Simulation summary

| Crystal | Symmetry | System | Theory | Remark | Result |
|---|---|---|---|---|---|
| Al-site Ni at the [1-10] symmetric tilt Σ3 (112) grain boundary in CsCl-type NiAl | - | a single antisite in a boundary cell of area 0.80 nm² | r²SCAN | not checked against measurements | change in interfacial cohesion per antisite atom from the Rice-Wang thermodynamic model (negative = embrittling), antisite atom relaxed to its most stable site on either fracture surface 0.38 eV; ΔW_sep, antisite at its most stable fracture-surface site (either surface), per unit area 0.08 J m-2; surface segregation energy of an antisite defect in bulk NiAl, most stable site on either fracture surface, negative if bound -0.06 eV |
| amorphous SiO2 with one OH group to six Si (modelled as Si36O75H6) | - | one CH4 molecule, at one cell's lowest site, centred 3.3 Å from the nearest atom of the undisturbed glass, closest contact H to O 2.73 Å, at rest | r2SCAN+rVV10 | the glass is a bond-switching model | highest harmonic frequency of the guest (host atoms fixed) 3140 cm⁻¹; rigid-host harmonic frequency ω of guest mode 2 (in descending order of frequency) 3130 cm⁻¹; 3rd highest harmonic frequency of the guest (host atoms fixed) 3110 cm⁻¹; harmonic wavenumber ν̃ of the 4th highest guest mode in a rigid glass matrix 3000 cm⁻¹; harmonic wavenumber ν̃ of the 5th highest guest mode in a rigid glass matrix 1540 cm⁻¹; harmonic wavenumber ν̃ of the 6th highest guest mode in a rigid glass matrix 1540 cm⁻¹ |
| FeSi-type ruthenium monosilicide | - | interstitial Al atom, using elemental reference phases for the atomic chemical potentials | r2SCAN with HSE06 band edges | an unsure finite-size correction; a lower state may be missing; not checked against measurements | defect formation energy at mid-gap 4.06 eV; lowest-formation-energy charge state at midgap 2 e |
| Ru(0001) (bare) versus SiOCH, represented by methylated amorphous SiO2 with 2.8 Si–CH3 and 1.4 OH per nm² | - | initial uptake of bis(ethylcyclopentadienyl)ruthenium after the inhibitor thiophene (100 Pa; a full layer wherever it stays), precursor pressure of 10 Pa | transition-state theory on r2SCAN+rVV10 (no better than guessing on published processes) | this method missed its lab check on sticking probabilities; first steps on ideal surfaces, not a film's selectivity; one patch of a glass that a learned potential made; the limits are for a further step that takes 1 s or no time; the slab may have a lower form; this approach missed its lab check on selectivity; uptake on Ru(0001) is rough; uptake on SiOCH may be too high | lower bound on the base-10 logarithm of the uptake rate on Ru(0001) relative to SiOCH at 150 °C 16.5; upper bound of log_10(r_Ru(0001)/r_SiOCH), r = uptake rate, at 150 °C 20.4 |
| gaseous Ga2(NHtBu)2Cl4 in the saturated vapor over solid Ga2(NHtBu)2Cl4 | - | crystalline molecular solid, P21/c symmetry, primitive-cell Z = 2 | r2SCAN-D4//rev-vdW-DF2 | the same calculation in rev-vdW-DF2 missed its lab check on differences between like compounds; melting and decomposition are ignored; this method overstates metal-organics' vapor pressures, on average over tenfold; a very soft mode may overstate the entropy and pressure | mole fraction in the saturated vapor at a total pressure of 1 Torr 1 |
| the reaction Mo(acac)2* + O* → Mo(CH3C(O)CHC(CH2)O)(acac)* + OH* on Mo(321) | - | acac: acetylacetonate | harmonic transition-state theory on RPBE//rev-vdW-DF2 | - | lg(k_f/s⁻¹) at 200 °C, site-normalised, unit coverages 3.5; lg(k_f/s⁻¹) at 300 °C, site-normalised, unit coverages 5.1; lg(k_f/s⁻¹) at 400 °C, site-normalised, unit coverages 6.2; log10(k_rev/s⁻¹) at 300 °C, per site at unit coverages 3.7 |
| A-lanthana | - | Cr atom occupying a La lattice site, most stable configuration of each charge state | HSE06 | the supercell may bias an open shell's anisotropy; not checked against measurements | ∂E^f/∂ε_biax, (001) plane, tensile ε > 0, q = -1, E_F = VBM -65 meV/%; dE_f/dε for uniaxial stress ∥ [100] (ε > 0 in tension, q = -1, E_F = E_VBM, min. over orientations) -59 meV/%; max. dE_f/dε over orientations (uniaxial stress ∥ [100], tensile ε > 0, q = -1, E_F = E_VBM) 13 meV/% |
| H loss from cyclo[C(CHCH2)CHCHCHCH]* to the surface, giving cyclo[C(CCH2)CHCHCHCH]* + H*, on Al/Ir-terminated IrAl(110) | - | - | rev-vdW-DF2 | - | C-H separation at the saddle point for the dissociating bond 1.63 Å; imaginary frequency of the transition state (magnitude, rigid slab) 864 cm⁻¹; net atomic Bader charges summed over the adsorbate in the transition state -0.88 e; ZPE correction to E_a,fwd -0.17 eV |
| polar orthorhombic (Pca21) HfO2 with Sn on 6.25% of the cation sites | - | coherently strained (001) film, -2% biaxial, disorder represented by one Hf30Sn2O64 quasirandom cell, single ferroelectric domain, 1-axis long, 3-axis parallel to the fluorite-referenced polarization | LDA | not checked against measurements | elastic constant C11 483 GPa; elastic constant C22 424 GPa; elastic constant C33 436 GPa; elastic constant C23 161 GPa; elastic constant C13 155 GPa; elastic constant C12 216 GPa |
| Mo(NtBu)2(NMe2)2 adsorbed on amorphous SiO2 with 4.1 Si-CH3 per nm² | - | molecular adsorption, coverage 0.34 nm⁻² | rev-vdW-DF2//r2SCAN+rVV10 | not checked against measurements; one small patch, and a learned potential made the glass | adsorption energy, negative when adsorption is favourable -0.78 eV |
| gas-phase negative ion formation via e⁻ + ZrCl(OH)2 → Zr(OH)2⁻ + Cl | - | - | CCSD(T)//ωB97X-D3(BJ) | not checked against measurements | minimum energy thermochemically required for the reaction at 0 K 4.75 eV |
| bare Ge(001)-2×1 surface | - | reaction GeCl2(g) → GeCl2* (addition to dangling bonds; the Ge atom bridges the two sites) at the two atoms of one dimer (bare Ge and bare Ge), A = 2.56 nm² per surface cell | HSE06-D3(BJ)//r2SCAN+rVV10 | not checked against measurements | ΔE_rxn from the separated reactants to the product -1.44 eV |
| glassy InGaZnO4 | - | reaction Ga-O + H2 → Ga-H + H-O of one molecule with one Ga-O bond, at one 1.86 Å bond picked as typical, with the attacked Ga bonded to 4 O, and the leaving O to 2 Ga, 1 Zn and 1 In at angles of 83°, 98° and 116° to the bond | r2SCAN+rVV10 | barely checked against measurements; a learned potential made the glass; other bonds change too; probably about 0.2 eV too low, to judge by coupled cluster on molecules; the search is unsure in glasses with a metal; reducing the cations instead may be far more favourable; the attacked bond doesn't fully break | reaction barrier measured from the free molecule and the empty glass 2.08 eV; E_TS − E(lowest state of the molecule beside the bond) 1.17 eV |
| wurtzite GaN | P63mc | interstitial Mo, net spin 2 μB at charge +2 and 1 μB at charge +1 | HISS | such values missed their lab check | relaxation energy in charge state +2, from the equilibrium geometry of charge state +1 0.73 eV; dimensionless Huang–Rhys coupling constant S for the defect relaxing in charge state +2 from its charge +1 geometry 38; accepting-mode phonon energy ħΩ for charge state +2, along the +2/+1 configuration coordinate 16 meV; relaxation energy in charge state +1, from the equilibrium geometry of charge state +2 0.72 eV; dimensionless Huang–Rhys coupling constant S for the defect relaxing in charge state +1 from its charge +2 geometry 36; accepting-mode phonon energy ħΩ for charge state +1, along the +2/+1 configuration coordinate 17 meV |
| gas-phase dissociative ionization e⁻ + GeMe2Br2 → GeMe2Br⁺ + Br + 2 e⁻ | - | - | B2GP-PLYP-D3(BJ)//ωB97X-D3(BJ) | not checked against measurements | minimum energy thermochemically required for the reaction at 0 K 10.47 eV |
| formation of the NF2⁺/Cl⁻ ion pair in electron collisions with free NF2Cl molecules | - | - | PBE0-D3(BJ)//ωB97X-D3(BJ) | not checked against measurements | minimum energy thermochemically required for the reaction at 0 K 9.60 eV |